Formula & Space group & Theory & Result \\
\hline
SrPdGa2 & R-3m & DFT-r2SCAN & site moments (Sr) 0.08 μB; site moments (Pd) 0.11 μB; site moments (Ga) 0.05 μB \\
BaSr$_{6}$Ir & C2/c & DFT-r2SCAN & site moments (Ba) 0.07 μB; site moments (Ir) 0.07 μB \\
Rb$_{2}$LiGdF$_{6}$ & Fm$\bar{3}$m & DFT-r2SCAN & site moments (Gd) 6.83 μB \\
Co9Ge4B2 & I-42m & DFT-r2SCAN & site moments (Ge) -0.03 μB; site moments (B) -0.05 μB \\
PaU$_{4}$O$_{10}$ & I4/m & r2SCAN+U & site moments (Pa) 0.17 μB; site moments (U) 1.87 μB \\
K$_{2}$NpCl$_{6}$ & C2/m & r2SCAN+U & site moments (Np) 2.87 μB \\
Hf2CoRh & P4/mmm & DFT-r2SCAN & site moments (Hf) -0.05 μB; site moments (Co) 1.60 μB; site moments (Rh) 0.22 μB \\
AgPdPtF6 & P42nm & DFT-r2SCAN & site moments (Pd) 0.92 μB; site moments (Pt) -0.11 μB \\
VNi4Pd & F-43m & DFT-r2SCAN & site moments (V) -0.56 μB; site moments (Ni) 0.39 μB; site moments (Pd) 0.04 μB \\
Ni14IrGe & Amm2 & DFT-r2SCAN & site moments (Ir) 0.36 μB \\
PuSI & Pmmn & r2SCAN+rVV10 & site moments (Pu) 4.74 μB; site moments (S) -0.08 μB; site moments (I) -0.05 μB \\
Pd$_{14}$PtCu & Amm2 & DFT-r2SCAN & site moments (Pt) 0.45 μB \\
Mn$_{3}$TiSe$_{6}$ & R3 & DFT-r2SCAN & site moments (Ti) 0.51 μB \\
BiCr2WO8 & Cmmm & r2SCAN+U & site moments (W) 0.04 μB \\
SrUS$_{3}$ & Pnma & DFT-r2SCAN & site moments (U) 1.93 μB \\
CaCuGe & P6$_{3}$/mmc & DFT-r2SCAN & site moments (Ca) 0.04 μB; site moments (Cu) 0.06 μB; site moments (Ge) 0.07 μB \\
SrCuCrSe$_{3}$ & Cmcm & DFT-r2SCAN & site moments (Cu) -0.03 μB; site moments (Cr) 3.09 μB \\
NaAg$_{2}$CeBr$_{6}$ & R3 & r2SCAN+U & site moments (Ce) 1.01 μB \\
RhPt$_{8}$ & I4/mmm & DFT-r2SCAN & site moments (Rh) 1.25 μB \\
Ca2LaAu & Pnma & DFT-r2SCAN & site moments (La) 0.05 μB \\
(NH$_{4}$)$_{3}$KCu$_{2}$Cl$_{8}$·4H$_{2}$O & P$\bar{4}$ & r2SCAN+U+rVV10 & site moments (Cu) 0.70 μB \\
Mg$_{2}$Ti$_{3}$VS$_{8}$ & Cm & DFT-r2SCAN & site moments (V) 2.14 μB \\
Ba2FeO4 & I4/mmm & r2SCAN+U & site moments (Fe) 3.49 μB \\
Ni2CrS4 & Imma & DFT-r2SCAN & site moments (Cr) 2.56 μB \\